crystal; system; method; remark; result
gaseous InHMeCl⁺; doublet, cation of: chlorohydrido(methyl)indium; ωB97X-D3(BJ); -; "stockholder (Hirshfeld) charge on In 0.84 e; Hirshfeld partial charge on the terminal hydrogen bound to the central indium -0.01 e; total Hirshfeld charge of the methyl group 0.26 e; stockholder (Hirshfeld) charge on Cl -0.09 e; Hirshfeld N_α − N_β for the In atom 0.15; Hirshfeld spin population ρ_spin of the single-atom H substituent on the central In 0.06"
dimer-reconstructed (100) face of Si0.5Ge0.5 with OH bound to each dimer's silicon atom and H to its germanium partner, alternating sides along the row; etch step (*Ge)2(*GeH)Si(OH) + HBr(g) → (*Ge)2(*GeH)SiBr + H2O(g) (HBr replacing OH), Si site with initial bond lengths Si-O 1.66 Å and Si-Ge 2.39, 2.39, 2.46 Å, breaking the 1.66 Å bond, 1.22 nm² cell; HSE06-D3(BJ)//r2SCAN+rVV10; "its k-points omit Γ, so the gap may be too wide; one random arrangement of the alloy"; "theoretical initial thin-slab band gap including surface states 1.89 eV; vacuum-referenced highest occupied eigenvalue of the slab prior to the step -4.99 eV; vacuum-aligned LUMO level of the starting slab -3.10 eV; theoretical HOMO–LUMO gap of the thin slab at the transition state, including surface states 1.89 eV; theoretical gap between the highest occupied and lowest unoccupied levels of the thin slab, surface states included, after the step and loss of any gaseous product 1.91 eV; highest occupied energy level of the slab relative to vacuum after the reaction step and removal of any gaseous product -5.17 eV"